First-principles data

Au on Si's site next to interstitial H in diamond cubic Si (Fd-3m) (charge +1, spin 1/2, about C1 symmetry, nucleus: Si with 4 Si at 2.36 to 2.37 Å, 3.8 Å from the atom with the most spin) was studied in r²SCAN on HSE06 geometries, where its net spin within the atom's Voronoi cell equals 0.027 electrons.